Within LDA, TaSiC2 in Pm (-1% biaxial strain in the (001) plane) is found to have a lattice constant a of 5.598 Å, a cell parameter along the b axis of 3.151 Å, a unit-cell parameter c of 13.26 Å, a theoretical density of 8.278 g/cc, a nearest-neighbor distance averaged over all atoms of 1.916 Å and a shortest Si–neighbor distance in the first coordination shell of 1.844 Å.